Simulation summary

Crystal & System & Theory & Remark & Position of the +2/0 charge transition level relative to the valence-band maximum of 4H-SiC [eV] \\
\hline
a C vacancy with added 4 H near the interface of SiO2 on the polar faces of 4H-SiC & 3.8 Å into the 4H-SiC from interface 1, the Si face, (0001), of 4H-SiC against SiO2 & r²SCAN & one site in one model; the same calculation in HSE06 missed its lab check & 0.17 \\